{"compound": "polar orthorhombic (Pca21) HfO2 with Ce on 6.25% of the cation sites", "system": "clamped to the polar phase's (001) plane at +2% biaxial strain, in its own lowest orientation, one quasi-random Hf30Ce2O64 cell", "method": "r²SCAN+rVV10", "remark": "not checked against measurements", "min(a_pc, b_pc, c_pc) [Å]": 4.986, "second-longest pseudocubic lattice parameter [Å]": 5.147, "pseudocubic long-axis length [Å]": 5.357}
{"compound": "CH₃CHCH₂(ads) on RhAl(110) with Al/Rh termination", "method": "optB88-vdW//rev-vdW-DF2", "remark": "the same calculation in rev-vdW-DF2 missed its lab check on binding energies", "harmonic-oscillator adsorption free energy at 10 Pa, 200 °C [eV]": 0.31, "harmonic-oscillator adsorption free energy at 10 Pa, 300 °C [eV]": 0.57, "harmonic-oscillator adsorption free energy at 10 Pa, 400 °C [eV]": 0.82}
{"compound": "free-standing 2H-WS₂ monolayer with Cl replacing one S atom and a neighbouring S atom missing from the same plane", "method": "rev-vdW-DF2", "remark": "such values missed their lab check", "charge-state transition level (+1/0) referenced to the VBM [eV]": 0.73, "charge-state transition level (+1/0) under the CBM [eV]": 1.14, "vacuum-referenced (+1/0) charge transition level [eV]": -5.20, "charge-state transition level (0/−1) referenced to the VBM [eV]": 1.68, "charge-state transition level (0/−1) under the CBM [eV]": 0.18, "vacuum-referenced (0/-1) charge transition level [eV]": -4.25}
{"compound": "a free-standing (011) film of 8 cation layers cut from monoclinic (P21/c) ZrO2", "system": "with 1 NH3 taken up on each face per 38 Å² cell", "method": "PBEsol on r²SCAN+rVV10 geometries", "remark": "not checked against measurements; sensitive to the arrangement of H", "unsigned vacuum potential jump ΔV_vac between opposite faces [eV]": 0.01}